Within MACE-MPA-0 (machine-learned potential), RuIr (P4/mmm) is found to have a V/N of 14.2 Å³/atom.